First-principles data

r2SCAN+U gives triclinic MnBaP2O7 (P-1, triclinic) a P–O nearest-neighbor distance of 1.49 angstrom, a Mn–O nearest-neighbor distance of 2.09 angstrom and a Ba–O nearest-neighbor distance of 2.70 angstrom. r²SCAN gives a neutral Cu vacancy in AgCuGa2O4 (P-6m2) (Cu-rich) a ΔEf without atomic relaxation of 1.15 eV. r²SCAN gives a neutral Sr vacancy in SrCu2O2 (I41/amd) (Sr-rich) a ΔEf of 5.50 eV. r²SCAN gives a dilute solid solution of silver in α-diplatinum silicide (remark: it replaces Pt) a ΔH_sol at saturation of 0.89 eV and a solute relaxation volume of 3.0 Å³ per solute atom. HSE06 gives the (11-1) facet of monoclinic SnCdSbP (Cc, monoclinic) (half a layer of Sb termination above Sn, Sb and Sn, from the bulk band edges) an E_vac − E_CBM of 3.94 eV. HSE06 gives the (201) surface of Ba3AlAs3 (Cmce) (ending in Ba over As, Ba, As, Al, Ba, As and Ba, from the bulk band edges) an ionisation energy of 3.14 eV. r²SCAN gives the (130) facet of orthorhombic GaBi3O6 (Cmc21, orthorhombic) (O termination above Bi2O, from the bulk band edges) an E_vac − E_CBM of 2.56 eV. r2SCAN on a learned potential's paths gives scandium diffusion via vacancies in C-type scandium oxide (ion charge: 3, path: the easiest) a migration barrier of 2.30 eV. HSE06 gives Be on B's site in h-BN (P63/mmc) (remark: further charges may be stable) an E(0/-) - E_VBM of 0.85 eV and an E_CBM - E(0/-) of 4.67 eV. In the lab, BN (cubic, F-43m) shows a defect level above the valence band of 0.23 eV (single crystal, for Be, 298 to 873 K, acceptor, activation energy from resistance slope, resistance vs temperature). In the lab, BN (zinc blende, F-43m) shows a defect level above the valence band of 0.3 eV (for Be, acceptor, activation energy, electrical measurements). r²SCAN gives the (310) facet of Ga-1212 (GaCu2YSr2O7) (Cu termination above Ga) an E_vac − EF of 4.04 eV. r²SCAN predicts that the (100) facet of tetragonal BaGe2P2 (P42mc, tetragonal) (half a layer of Ba termination above Ge) has a surface energy of 0.69 J m⁻². r2SCAN+rVV10 gives the (001) surface of CsErSiS4 (P212121) (ending in Cs over S) a directionally averaged tensile surface stress of 0.1 N/m. HSE06 gives the (110) surface of MgCd2S3 (Cmc21) (ending in MgCdS2 over Cd2S2, from the bulk band edges) an E_vac − E_CBM of 3.93 eV. r2SCAN+rVV10 with HSE06 band edges gives selenium-site nitrogen (N_Se) in hexagonal MoWSe4 (P-6m2, hexagonal) (site 2h at 1/3 2/3 0.13, in the growth that favours it most) a midgap formation energy of 1.15 eV. HSE06 predicts that hydrogen at an interstitial site (H_i) in wurtzite-stannite copper zinc germanium sulfide (Pmn21, orthorhombic) has an E(+/-) - E_VBM of 1.09 eV and an E_CBM - E(+/-) of 0.69 eV. r²SCAN predicts that the (001) facet of monoclinic RuSc3C4 (C2/m, monoclinic) (half a layer of Sc termination above Sc, 2 C and Ru) has a surface energy of 2.16 J m⁻². r2SCAN with HSE06 band edges gives an oxygen-on-arsenic antisite (O_As) in hexagonal Ba3BO3As (P63/mmc, hexagonal) (in the growth that favours it most) a midgap formation energy of 1.56 eV. HSE06 gives the (001) facet of tetragonal CdBeGe2P4 (I-4, tetragonal) (half a layer of P termination above CdGe, from the bulk band edges) an ionisation energy of 5.75 eV. r2SCAN+rVV10 predicts that the (001) facet of orthorhombic CsSCN (cesium thiocyanate) (Pnma, orthorhombic) (S termination above Cs, from the bulk band edges) has an E_vac − E_CBM of 1.02 eV. r²SCAN predicts that the (111) facet of cubic In2Y6C (Fm-3m, cubic) (Y3In termination above C) has a surface energy of 0.94 J m⁻². r²SCAN gives the (110) facet of tetragonal WGe2 (tungsten digermanide) (I4/mmm, tetragonal) (WGe2 termination above WGe2) a surface energy of 1.85 J m⁻². r2SCAN with HSE06 band edges predicts that In vacancy in CaIn2S4 (Cccm) (in the growth that favours it most) has a defect formation energy ΔHD,q (q = -3, EF = EV) of 6.90 eV. r2SCAN with HSE06 band edges gives a sulfur vacancy defect (Vac_S) in wurtzite-stannite HgCu2GeS4 (Pmn21, orthorhombic) (site 2a at 0 0.34 0.09) a zero-phonon line for hole capture in charge state -1 of 1.01 eV, a Franck-Condon shift dFC for capture of a hole by a center of charge -1 of 0.09 eV, a free-to-bound emission peak (radiative hole capture, initial q = -1) of 0.92 eV and an emission FWHM at 300 K for hole capture in charge state -1 of 0.16 eV. r2SCAN with HSE06 band edges gives O on As's site in luzonite Ga3AlAs4 (P-43m) (in the growth that favours it most) (remark: further charges may be stable) a defect formation energy ΔHD,q (q = +1, EF = EV) of 2.71 eV, a defect formation energy ΔHD,q (q = 0, EF = EV) of 3.81 eV and a defect formation energy ΔHD,q (q = -1, EF = EV) of 4.88 eV. r²SCAN predicts that a neutral P vacancy in Zn2SnSiP4 (I-4) (P-rich) has a ΔEf of 2.51 eV. r2SCAN with HSE06 band edges predicts that interstitial oxygen (O_i) in Ruddlesden–Popper Sn2Ba3O7 (remark: further charges may be stable) has an E(+/0) - E_VBM of 0.99 eV, an E_CBM - E(+/0) of 2.55 eV, an E(0/2-) - E_VBM of 2.78 eV and an E_CBM - E(0/2-) of 0.76 eV. HSE06 predicts that the (001) surface of Ti(CO3)2 (P21/c) (ending in half a plane of O over C, from the bulk band edges) has an ionisation energy of 8.76 eV. HSE06 gives interstitial oxygen (O_i) in massicot (lead(II) oxide) an E(2+/0) - E_VBM of 0.70 eV, an E_CBM - E(2+/0) of 2.25 eV, an E(0/2-) - E_VBM of 1.87 eV and an E_CBM - E(0/2-) of 1.09 eV. r²SCAN gives the (110) facet of tetragonal Ti4N5 (I4/m, tetragonal) (Ti termination above N) an E_vac − EF of 2.94 eV. r²SCAN predicts that the (110) facet of orthorhombic Ni3Y2Si5 (Ibam, orthorhombic) (half a layer of Y termination above Si) has an E_vac − EF of 3.87 eV. HSE06 gives Lu on Hf's site next to a vacancy of O in monoclinic HfO2 (P21/c) a pairing energy (energy cost of separating the pair) for Fermi level at the host's own trapped hole's level of 0.25 eV, a pairing energy (energy cost of separating the pair) for Fermi energy at mid-gap of 0.77 eV, a pairing energy (energy cost of separating the pair) for Fermi energy at the conduction band edge of -0.32 eV and a pairing energy (energy cost of separating the pair) for neutral pair from neutral constituents of 4.03 eV. HSE06 gives a chemically disordered alloy of Lu1.25Y0.75O3 (Ia-3, cubic) a calculated SOC-corrected band gap of 5.29 eV, a calculated minimum direct band gap of 5.46 eV, a calculated bowing constant of the band gap of 0.16 eV and an Eg bowing b including spin-orbit effects of 0.41 eV.